First-principles data

Within r2SCAN, H<sub>7</sub>K<sub>2</sub>Mo [C2/c] is found to have a field gradient Vzz (K) of 1.04 ×10²¹ V/m², a field gradient's asymmetry (K) of 0.61, a quadrupole coupling size (K) of 1.51 MHz, a highest NQR line (K) of 0.802 MHz, a field gradient Vzz (Mo) of 13.7 ×10²¹ V/m² and a field gradient's asymmetry (Mo) of 0.14.
Mg<sub>3</sub>PdZn<sub>2</sub> [P4/mmm] was studied in r2SCAN, where its field gradient Vzz (Pd) equals 0.81 ×10²¹ V/m², its field gradient's asymmetry (Pd) equals 0.00, its quadrupole coupling size (Pd) equals 12.9 MHz, its highest NQR line (Pd) equals 3.88 MHz, its field gradient Vzz (Zn) equals -0.65 ×10²¹ V/m² and its field gradient's asymmetry (Zn) equals 0.00.
AgCuO2 [P63/mmc] was studied in r²SCAN+U, where its field gradient Vzz (Ag) equals -17.7 ×10²¹ V/m², its field gradient's asymmetry (Ag) equals 0.00, its field gradient Vzz (Cu) equals 0.56 ×10²¹ V/m², its field gradient's asymmetry (Cu) equals 0.00, its quadrupole coupling size (Cu) equals 2.99 MHz and its highest NQR line (Cu) equals 1.49 MHz.
Within r²SCAN+rVV10, PS<sub>2</sub>Se<sub>3</sub>Th<sub>6</sub> [C2/m] is found to have a field gradient Vzz (P) of 0.38 ×10²¹ V/m², a field gradient's asymmetry (P) of 0.31, a field gradient Vzz (S) of 0.40 ×10²¹ V/m², a field gradient's asymmetry (S) of 0.00, a quadrupole coupling size (S) of 0.668 MHz and a highest NQR line (S) of 0.334 MHz.
MnSc<sub>2</sub>Si<sub>2</sub>Ti [P-4m2] was studied in r2SCAN, where its field gradient Vzz (Si) equals 1.23 ×10²¹ V/m² and its field gradient's asymmetry (Si) equals 1.
Within r2SCAN, P<sub>2</sub>Pt<sub>7</sub>Sb<sub>2</sub>Y [I4/mmm] is found to have a field gradient Vzz (P) of -3.34 ×10²¹ V/m² and a field gradient's asymmetry (P) of 0.00.
KP<sub>2</sub>ScSe<sub>7</sub> [C2] was studied in r²SCAN+rVV10, where its field gradient Vzz (K) equals -1.07 ×10²¹ V/m², its field gradient's asymmetry (K) equals 0.68, its quadrupole coupling size (K) equals 1.56 MHz, its highest NQR line (K) equals 0.838 MHz, its field gradient Vzz (Sc) equals -1.38 ×10²¹ V/m² and its field gradient's asymmetry (Sc) equals 0.20.
Pd3AgAu4 [I4/mmm] was studied in r2SCAN, where its field gradient Vzz (Ag) equals 0.61 ×10²¹ V/m² and its field gradient's asymmetry (Ag) equals 0.00.
CuGa<sub>3</sub>Pd<sub>4</sub>Sr<sub>2</sub> [P-4m2] was studied in r2SCAN, where its field gradient Vzz (Sr) equals -0.72 ×10²¹ V/m², its field gradient's asymmetry (Sr) equals 0.12, its quadrupole coupling size (Sr) equals 5.28 MHz, its highest NQR line (Sr) equals 0.880 MHz, its field gradient Vzz (Cu) equals 1.46 ×10²¹ V/m² and its field gradient's asymmetry (Cu) equals 0.00.
Within r2SCAN, ErZnSn2 [P4/nmm, no. 129] is found to have a field gradient Vzz (Zn) of -1.61 ×10²¹ V/m², a field gradient's asymmetry (Zn) of 0.00, a quadrupole coupling size (Zn) of 4.75 MHz and a highest NQR line (Zn) of 1.42 MHz.
GaTi<sub>4</sub>Zn<sub>5</sub> [C2/m] was studied in r2SCAN, where its field gradient Vzz (Ga) equals 9.15 ×10²¹ V/m², its field gradient's asymmetry (Ga) equals 0.67, its quadrupole coupling size (Ga) equals 37.8 MHz and its highest NQR line (Ga) equals 20.3 MHz.
Within r2SCAN, BaLa3In4 [Pmma] is found to have a field gradient Vzz (Ba) of -6.87 ×10²¹ V/m², a field gradient's asymmetry (Ba) of 0.45, a quadrupole coupling size (Ba) of 39.2 MHz and a highest NQR line (Ba) of 20.2 MHz.
Within r2SCAN, CaLaNi6Pt2B2 [P6/mmm] is found to have a field gradient Vzz (B) of -0.43 ×10²¹ V/m², a field gradient's asymmetry (B) of 0.00, a quadrupole coupling size (B) of 0.426 MHz and a highest NQR line (B) of 0.213 MHz.
Within r2SCAN, NiPdPtTa [I-4m2] is found to have a field gradient Vzz (Ta) of -6.98 ×10²¹ V/m², a field gradient's asymmetry (Ta) of 0.00, a quadrupole coupling size (Ta) of 535 MHz, a highest NQR line (Ta) of 115 MHz, a field gradient Vzz (Ni) of -5.76 ×10²¹ V/m² and a field gradient's asymmetry (Ni) of 0.00.
Within r2SCAN, Na2SrSnS4 [R3c] is found to have a field gradient Vzz (Sr) of 2.94 ×10²¹ V/m², a field gradient's asymmetry (Sr) of 0.57, a quadrupole coupling size (Sr) of 21.7 MHz, a highest NQR line (Sr) of 3.52 MHz, a field gradient Vzz (Sn) of 4.58 ×10²¹ V/m² and a field gradient's asymmetry (Sn) of 0.98.
Mg<sub>6</sub>Sn<sub>2</sub>Sr [P4/mmm] was studied in r2SCAN, where its field gradient Vzz (Sr) equals 1.33 ×10²¹ V/m², its field gradient's asymmetry (Sr) equals 0.00, its quadrupole coupling size (Sr) equals 9.79 MHz, its highest NQR line (Sr) equals 1.63 MHz, its field gradient Vzz (Sn) equals 16.3 ×10²¹ V/m² and its field gradient's asymmetry (Sn) equals 0.00.